When rorisite (CaFCl) in P4/nmm is calculated with GGA-PBE, the elastic stiffness constant C33 is 42.94 GPa, the elastic stiffness constant C44 is 27.70 GPa, the ν_VRH is 0.292, the polycrystalline longitudinal sound velocity is 5.080 km/s, the transverse elastic wave velocity in the polycrystal is 2.753 km/s and the Debye temperature Θ_D from the average sound velocity is 350.9 K. When LiGa in Fd-3m is calculated with GGA-PBEsol, the D_calc is 4.376 g/cc. When CaOsO2Se in P4/mmm (at 12 GPa) is calculated with r2SCAN meta-GGA (remark: doubtful), the density of states within about 0.2 eV of the Fermi energy is 0.419 states/eV per atom. We ran GGA-PBEsol on CaCu2ZrS4 in Pc (ε_biax = +1.2% in the (100) plane) and found that its calculated band gap E_g is 0.75 eV. When AlSb is calculated with GW (G₀W₀@PBE), the calculated band gap E_g is 1.72 eV. Measurements on it find a band gap of 1.6 eV (300 K). We ran HSE06@PBE on GeSiO4 in P2 and found that its calculated lowest direct band-gap energy E_dir is 6.276 eV. We ran MACE-MPA-0 (machine-learned potential) on HfZr2S6 in Immm (remark: without LO-TO splitting) and found that its highest phonon wavenumber at q = 0 (without LO–TO splitting) is 265 cm-1. We ran GGA-PBEsol on ScNbSn4 in I422 (ε_biax = +0.75% in the (110) plane) and found that its density of states within about 0.2 eV of the Fermi energy is 0.750 states/eV per atom, its strain energy is 1.116 meV/atom and its average in-plane stress (tensile positive) is 1.079 GPa. When PbTiO3 in Amm2 (on the lattice of PbZrO3) is calculated with GGA-PBE, the calculated lowest direct band-gap energy E_dir is 2.844 eV. When In2GaPSb2 in P3m1 is calculated with r2SCAN+D4, the formation energy per atom is -0.22 eV per atom. We ran GLLB-SC on Au2BiAsO8 in C2 (uniaxial strain ε = +3% along [100]) and found that its conduction-band effective mass is 1.69 m_0. We ran rev-vdW-DF2 on PbHfO2S in P4/mmm (at 10 GPa) and found that its mean atomic volume is 16.2 A^3/atom. We ran r2SCAN meta-GGA on CsHgAs3O6 in R3 and found that its unit-cell edge length a is 9.802 angstrom, its unit-cell parameter c is 7.964 angstrom, its D_calc is 4.919 g/cc, its mean nearest-neighbour (NN) spacing is 1.906 angstrom, its minimum distance from O to its nearest neighbors is 1.681 angstrom and its d_max from O to its first coordination shell is 1.824 angstrom. When GaSb is calculated with HSE06 hybrid DFT, the calculated band gap E_g is 0.28 eV. Experimentally, GaSb (F-43m) has a band gap of 0.67 eV (direct). We ran GGA-PBE on HfZr2Al in Fm-3m and found that its formation energy per atom is -0.10 eV per atom. We ran optB88-vdW on Pt4SiGe3 in Pm (ε_biax = +2% in the (001) plane) and found that its density of states within about 0.2 eV of the Fermi energy is 0.276 states/eV per atom, its strain energy is 7.505 meV/atom and its average in-plane stress (tensile positive) is 3.424 GPa. When Mn4ZnAlO8 in F-43m is calculated with PBE+U, the net magnetization is 1.21 μ_B/atom. When CoNiGe2 in P21 (constrained to the CoPdGe2 lattice) is calculated with GGA-PBEsol, the mean nearest-neighbour (NN) spacing is 2.382 angstrom and the ⟨d⟩ from the Ni site to its 13 NNs is 2.748 angstrom. When Ag2Cu2PF in P4mm (at 10 GPa) is calculated with r2SCAN meta-GGA, the density of states within about 0.2 eV of the Fermi energy is 0.189 states/eV per atom. When MgHg3S4 in Amm2 is calculated with SCAN, the conduction-band effective mass is 0.06 m_0. We ran r2SCAN+rVV10 on Ca2ScVO6 in I4/m (remark: doubtful) and found that its directionally averaged hole effective mass (harmonic mean) is 2.192 m_0. When SnGeSi in P3m1 (uniaxially strained by +2.4% along [0001], zero transverse strain) is calculated with optB88-vdW, the density of states within about 0.2 eV of the Fermi energy is 0.066 states/eV per atom, the strain energy is 5.423 meV/atom and the uniaxial tensile stress (negative in compression) is 2.639 GPa. When Ba2OI2 in Cmmm (uniaxial strain ε = -2% along [010]) is calculated with GGA-PBE, the strain energy is 1.127 meV/atom and the uniaxial tensile stress (negative in compression) is -0.471 GPa. We ran GGA-PBE on CaTiNP in R3m and found that its formation energy per atom is -1.11 eV per atom.